DFT results

A sheet of BiSbSe3 (+2% biaxial strain in its plane) was studied in HSE06 (remark: doubtful), where its CBM depth below vacuum equals 5.10 eV.
A nanosheet of Ga₆TeSe₂S₃ was studied in PBEsol (remark: doubtful), where its CBM depth below vacuum equals 4.17 eV.
A nanosheet of vanadium rhenium sulfide VReS₄ (in-plane εxx = εyy = -1%) was studied in AM05, where its CBM depth below vacuum equals 4.31 eV.
Within r2SCAN+rVV10, a nanosheet of SnSb₂S₂Te₂ (in-plane εxx = εyy = +0.5%) (remark: doubtful) is found to have a CBM depth below vacuum of 4.18 eV.
A nanosheet of GeSSe (in-plane εxx = εyy = +1.6%) was studied in RPBE+D3 (remark: doubtful), where its CBM depth below vacuum equals 5.50 eV.
A nanosheet of WSSe (in-plane εxx = εyy = -0.8%) was studied in HSE06@PBE (remark: doubtful), where its CBM depth below vacuum equals 3.64 eV.
Within SCAN, a nanosheet of GeSc₂SeTe₃ (remark: doubtful) is found to have a CBM depth below vacuum of 5.91 eV.
Within PBEsol, a nanosheet of MgGeBr₅Cl is found to have a CBM depth below vacuum of 5.39 eV.
A nanosheet of ordered GaSe₀.₅S₀.₅ was studied in r2SCAN (remark: doubtful), where its CBM depth below vacuum equals 3.74 eV.
Within revPBE+D3, a sheet of As2S3 (on the lattice of As2Se3) is found to have a CBM depth below vacuum of 5.06 eV.
Within PBEsol, a nanosheet of WSeTe is found to have a CBM depth below vacuum of 3.44 eV.
Within PW91, a nanosheet of GeP (in-plane εxx = εyy = -1.2%) is found to have a CBM depth below vacuum of 3.80 eV.
A nanosheet of ordered W₀.₅Mo₀.₅Te₂ (in-plane εxx = εyy = +2%) was studied in RPBE, where its CBM depth below vacuum equals 3.76 eV.
Within r2SCAN, a nanosheet of P is found to have a CBM depth below vacuum of 4.20 eV.
A nanosheet of bismuth iodide BiI₃ was studied in LDA, where its CBM depth below vacuum equals 4.09 eV.
A sheet of Hf3S5Se was studied in optB86b-vdW, where its CBM depth below vacuum equals 5.21 eV.
A nanosheet of HfSSe (in-plane εxx = εyy = +2.25%) was studied in rSCAN (remark: doubtful), where its CBM depth below vacuum equals 4.86 eV.
A sheet of Sb2SeTe2 (+3% biaxial strain in its plane) was studied in r2SCAN (remark: doubtful), where its CBM depth below vacuum equals 4.99 eV.
Within PBEsol, a nanosheet of ordered WTe₁.₅S₀.₅ (in-plane εxx = εyy = +1.5%) (remark: doubtful) is found to have a CBM depth below vacuum of 4.06 eV.
A nanosheet of indium telluride InTe (in-plane εxx = εyy = +1%) was studied in PBEsol, where its CBM depth below vacuum equals 3.96 eV.
Within HSE06, a nanosheet of GeSnS₂Se₂ is found to have a CBM depth below vacuum of 5.34 eV.
A nanosheet of ordered SnS₀.₅Se₀.₅ was studied in rSCAN, where its CBM depth below vacuum equals 3.22 eV.
Within r2SCAN, a nanosheet of ordered Hf₀.₅Zr₀.₅Se₂ (in-plane εxx = εyy = +1%) is found to have a CBM depth below vacuum of 5.07 eV.
Within PBE, a nanosheet of gallium nitride GaN is found to have a CBM depth below vacuum of 3.13 eV.